Calculated properties

When tetragonal Ge2 Hf1 Te2 Ti1 (space group P4mm, No. 99) is calculated with PBEsol+DMFT, the largest paramagnetic-state d-shell local moment at long times is 0.057 μ_B, the instantaneous d-shell moment (maximum over sites) is 1.620 μ_B and the quasiparticle mass renormalization is 1.085. When orthorhombic Ru1 Ti2 (space group Cmcm, No. 63) is calculated with optB88-vdW (remark: doubtful: it includes the strain energy of another functional's geometry), the energy relative to the P4/mmm phase is -28.83 meV per atom. We ran DFT-PBEsol on SrRhGe3 (space group I4mm) (at 10 GPa) and found that its lowest Γ-point phonon frequency excluding acoustic modes (imaginary reported as negative) is 109.7 1/cm. We ran AM05 on γ-MoC (space group P-6m2) (+2% biaxial strain in the (0001) plane, other dimensions held) and found that its near-Fermi-level density of states (DOS, window half-width ≈ 0.2 eV) is 0.221 states/eV per atom, its mean Fermi speed is 5.609 10⁵ m/s, its E$_{strain}$ is 20.41 meV per atom and its ⟨σ$_{∥}$⟩ (tension positive) is 15.99 GPa. When orthorhombic InTaO$_{4}$ (indium orthotantalate) (space group Cmmm, No. 65) is calculated with hybrid DFT (HSE06), the calculated energy gap is 4.09 eV. We ran DFT (LDA) on tetragonal Al1 Ni2 Pd1 (space group P4/mmm, No. 123) and found that its net magnetization is 0.11 μB per atom. We ran DFT (r2SCAN) on SnPbSi6 (space group P-42m) (on the lattice of SnGeSi6) and found that its ⟨d$_{NN}$⟩ is 2.384 Å and its mean distance d$_{avg}$ of the 4 nearest atoms from the Pb site is 2.546 Å. When NaAlSe2 (space group P-3m1) is calculated with DFT-PBEsol, the C$_{13}$ is 19.60 GPa, the C$_{33}$ is 88.61 GPa, the C$_{44}$ is 23.44 GPa, the Poisson's ratio (Voigt–Reuss–Hill average) is 0.247, the longitudinal sound speed in the polycrystalline material is 4.708 km s⁻¹ and the polycrystalline transverse sound velocity is 2.727 km s⁻¹. When cubic Ga5 Mg1 O8 (space group F$\bar{4}$3m, No. 216) is calculated with DFT-PBEsol, the B$_{0}$ is 174 GPa. When orthorhombic O8 Pd1 Pt1 Ru2 (space group Immm, No. 71) is calculated with hybrid DFT (HSE06), the heat of formation is -0.65 eV atom⁻¹. We ran hybrid DFT (HSE06) on CdGaSbSe (space group R3m) and found that its calculated energy gap is 0.89 eV. When monoclinic Hf2 Pt1 S8 Sn1 (space group C2/m, No. 12) is calculated with DFT-PBEsol, the mean atomic volume is 21.7 A^3/atom. When trigonal Hf2 S3 Se3 Sn1 (space group P3m1, No. 156) is calculated with r2SCAN+D3(BJ), the heat of formation is -1.29 eV atom⁻¹. We ran DFT-PBEsol on hexagonal N2 Nb1 Y1 (space group P6$_{3}$/mmc, No. 194) and found that its near-Fermi-level density of states (DOS, window half-width ≈ 0.2 eV) is 0.021 states/eV per atom, its polycrystalline shear modulus in the Voigt-Reuss-Hill approximation is 169.8 GPa, its Hill-averaged Young's modulus is 416.1 GPa, its C$_{11}$ is 458.4 GPa, its C$_{12}$ is 145.1 GPa and its C$_{13}$ is 137.3 GPa. When IrNiSn4 (space group R-3m) is calculated with HSE12s, the mean atomic volume is 20.5 A^3/atom. We ran rev-vdW-DF2 on orthorhombic Nb1 Si6 W2 (space group C222, No. 21) (remark: doubtful: it includes the strain energy of another functional's geometry) and found that its heat of formation is -0.27 eV atom⁻¹.